Calculated properties

r2SCAN gives C8H12CaN2O8 (space group P2_1/c, no. 14) a band gap E_g neglecting spin-orbit coupling (r2SCAN) of 4.68 eV.
r2SCAN gives Ag2PbCl4 (space group C2/m) a band gap E_g neglecting spin-orbit coupling (r2SCAN) of 3.09 eV.
r2SCAN gives Bi3GaSe6 (space group Cmc2_1, no. 36) a band gap E_g neglecting spin-orbit coupling (r2SCAN) of 1.15 eV.
r2SCAN gives CoGaO6Te (space group P4_2nm, no. 102) a band gap E_g neglecting spin-orbit coupling (r2SCAN) of 1.20 eV.
r2SCAN predicts that Bi2CoRhTi2 (space group Pm, no. 6) has a band gap E_g neglecting spin-orbit coupling (r2SCAN) of 0.76 eV.
r2SCAN predicts that Ga2SiO4F2 (space group Pnma) has a band gap E_g neglecting spin-orbit coupling (r2SCAN) of 4.90 eV.
r2SCAN predicts that GaH2Br5 (space group P1) has a band gap E_g neglecting spin-orbit coupling (r2SCAN) of 3.89 eV.
r2SCAN gives PbSn3Cl8 (space group Pm-3m) a band gap E_g neglecting spin-orbit coupling (r2SCAN) of 2.97 eV.
r2SCAN predicts that BiSbSeBr (space group R-3m) has a band gap E_g neglecting spin-orbit coupling (r2SCAN) of 0.34 eV.
r2SCAN gives BrGaHgS (space group P3m1, no. 156) a band gap E_g neglecting spin-orbit coupling (r2SCAN) of 1.14 eV.
r2SCAN predicts that C48H20Cl4 (space group P-1, no. 2) has a band gap E_g neglecting spin-orbit coupling (r2SCAN) of 2.20 eV.
r2SCAN gives pyrostilpnite (Ag3S3Sb) a band gap E_g neglecting spin-orbit coupling (r2SCAN) of 1.73 eV. In the lab, Ag3S3Sb (R3c) shows a band gap of 1.77 eV (single crystal, thermal gap from intrinsic conductivity, conductivity vs temperature).